* HfNbSnS$_6$ [P3m1], neutral Hf monovacancy, 36-atom host supercell, chemical potentials taken from the elemental phases: r²SCAN (remark: doubtful: it includes the strain energy of another functional's geometry) defect formation energy 9.60 eV
* Hf$_2$TaNbC$_4$ [C2/m], neutral C monovacancy (site 4 of 4), 32-atom host supercell, chemical potentials taken from the elemental phases: r²SCAN defect formation energy 1.45 eV
* BaCu3O4 [Cmmm], neutral Cu vacancy (site 2 of 2), 32-atom cell, from the pure elements: PET-OMAD-S (machine-learned potential) defect formation energy 1.08 eV
* Nb$_2$MoN$_3$ [P$\bar{6}$m2], neutral Nb monovacancy, 24-atom host supercell, chemical potentials taken from the elemental phases: GGA-PBEsol defect formation energy 2.81 eV
* Te-I, neutral H interstitial defect, 27-atom host supercell, chemical potentials taken from the elemental phases: SevenNet-l3i5 (machine-learned potential) defect formation energy 0.62 eV
* Rb$_3$K$_3$Au$_2$O$_2$ [P$\bar{4}$m2], neutral K monovacancy (site 1 of 2), 30-atom host supercell, chemical potentials taken from the elemental phases: GGA-PBE defect formation energy 1.39 eV
* BN [P-6m2], neutral N vacancy (site 1 of 2), 48-atom cell, N-rich: DFT-LDA (remark: doubtful: it includes the strain energy of another functional's geometry) defect formation energy 8.90 eV
* Hf$_2$Ta$_3$Nb$_3$C$_8$ [P1], neutral C monovacancy (site 5 of 8), 32-atom host supercell, chemical potentials taken from the elemental phases: GGA-PBE defect formation energy 0.91 eV
* Y2HfTiO7 [Cm], neutral Li interstitial, 33-atom cell, from the pure elements: MACE-MPA-0 (machine-learned potential) defect formation energy -0.69 eV
* La$_3$LuO$_6$ [Cm], neutral interstitial Lu, 30-atom host supercell, chemical potentials taken from the elemental phases: r²SCAN (remark: doubtful: it includes the strain energy of another functional's geometry) defect formation energy 5.38 eV
* cuprite-type Ag$_2$O, neutral Ag monovacancy, O-rich environment, 24 atoms per supercell: r²SCAN+D4 defect formation energy 0.84 eV
* HfZrO$_4$ [P2$_1$/c], neutral Zr antisite on the Hf site, 36-atom host supercell, chemical potentials taken from the elemental phases: DFT-LDA (remark: doubtful) defect formation energy 0.43 eV
* GaAlAs2 [Cm], neutral As vacancy (site 6 of 8), 32-atom cell, from the pure elements: GGA-PBEsol defect formation energy 3.33 eV
* Ta$_3$Nb$_4$VN$_8$ [Cm], neutral Nb monovacancy (site 3 of 4), 32-atom host supercell, chemical potentials taken from the elemental phases: GGA-PBEsol defect formation energy 3.69 eV
* Heusler CrFe$_2$Al, neutral Cr monovacancy, 32-atom host supercell, chemical potentials taken from the elemental phases: PET-OMat-S (machine-learned potential) defect formation energy 1.95 eV
* Ga5AlN6 [P3m1], neutral Cu interstitial, 48-atom cell, from the pure elements: MACE-MPA-0 (machine-learned potential) defect formation energy 4.35 eV
* chalcopyrite CuGaS$_2$, neutral interstitial Cu, 32-atom host supercell, chemical potentials taken from the elemental phases: r²SCAN defect formation energy 2.89 eV
* Ba$_2$AlTaO$_6$ [P4/mmm], neutral Al monovacancy, 40-atom host supercell, chemical potentials taken from the elemental phases: MACE-MPA-0 (machine-learned potential) defect formation energy 8.50 eV
* AlB2-type YB$_2$ [P6/mmm], neutral interstitial B, 36-atom supercell at -1% equibiaxial strain parallel to (0001), Y-rich growth conditions: PET-OMat-S (machine-learned potential) defect formation energy 3.07 eV
* fluorite-type CoSi$_2$ [Fm$\bar{3}$m], neutral Si monovacancy, Si-rich environment, 24 atoms per supercell: PET-OMAD-S (machine-learned potential) defect formation energy 2.78 eV
* KTaO$_3$ [Pm$\bar{3}$m], neutral Ta monovacancy, 35-atom host supercell, chemical potentials taken from the elemental phases: r²SCAN defect formation energy 19.60 eV
* HfZrCN [R3m], neutral interstitial C, 28-atom host supercell, chemical potentials taken from the elemental phases: GGA-PBE (remark: doubtful: it includes the strain energy of another functional's geometry) defect formation energy 4.78 eV
* ZrRuP [P31m], neutral Ru antisite on the P site (next to 6 Ru and 3 Zr), 27-atom host supercell, chemical potentials taken from the elemental phases: GGA-PBEsol defect formation energy 2.41 eV
* WMoS2Se2 [P-6m2], neutral Se interstitial, 24-atom cell, from the pure elements: PBE+D3(BJ) defect formation energy 3.72 eV